Calculated properties

Formula & System & Method & Remark & ⁷¹Ga C_Q [MHz] & Electric field gradient asymmetry parameter \\
\hline
low-density amorphous InGaZnO$_{4}$ (4.75 g/cm³) & Ga atom (bonded to 4 O; 3.16 Å from the defect) at an O vacancy holding one H (charge -1; as H on metal; the missing O was bonded to 2 In, 1 Ga and 1 Zn; nearest metals Zn at 2.1 Å, Ga at 2.2 Å, In at 2.6 Å, Ga at 3.2 Å and In at 3.2 Å) & r²SCAN & such values missed their lab check; a learned potential made the glass; it may ionize in a larger cell; metals trap two of the electrons, and in HSE06 such forms are almost never as stable as charge +1; includes a lasting rearrangement of the glass & -17.5 & 0.11 \\